Computed values

rVV10 gives Bi3SbS2Te4 in Pm a calculated minimum vertical band gap of 0.423 eV.
PBEsol+DMFT gives a N atom occupying an O lattice site (2-fold site) in IrCu2O5 in C2/c (substitution level 1/30) a largest long-lived d-shell local moment in the paramagnetic state of 0.436 μ_B and a highest instantaneous on-site magnetic moment of the d electrons of 0.935 μ_B.
r2SCAN+D3(BJ) gives a neutral O-site vacancy in BaCuO2 in P3121 (36-atom supercell, referenced to the pure elements) a formation energy of 2.18 eV.
HSE gives Mg substituting for Zn in Cd2ZnSSe2 in Cmc21 (1 in 6) (remark: doubtful: it includes the strain energy of another functional's geometry) an energy of substitution of -1.16 eV.
PBEsol+DMFT gives Sb substituting for Se (site 1 of 2) in VSe2 in P63/mmc (12.5% Sb) a largest long-lived d-shell local moment in the paramagnetic state of 0.770 μ_B and a highest instantaneous on-site magnetic moment of the d electrons of 2.035 μ_B.
DFT-LDA predicts that WO2F2 in Cmcm has a calculated energy gap of 2.47 eV.
DFT-LDA predicts that a S atom occupying a N lattice site in Ga4NP2As in Pm (substitution level 1/4) (remark: doubtful: it includes the strain energy of another functional's geometry) has an energy of substitution of -0.68 eV.
HSE03 gives the Tb2O2Te(101) surface in I4/mmm (slab thickness = 3.7 Å) a calculated energy gap of 2.17 eV.
GGA-PBEsol gives Ca2SnTe3 in Immm an elastic-constant Debye temperature T_D of 228.1 K.
HSE predicts that the TaNi3(0001) surface in R-3m (slab thickness = 6.4 Å) (remark: doubtful: it includes the strain energy of another functional's geometry) has a surface energy γ of 2.43 J/m^2.
HSE03 predicts that Ta2Fe3Co in P63/mmc has a magnetization M of 1.71 μB per atom.
PET-OMat-S (machine-learned potential) gives Au6GeBi2 in P-3m1 (remark: doubtful: it relaxed to a cell whose proportions differ from the given one's by over 8%) an average volume per atom of 21.2 Å³ per atom.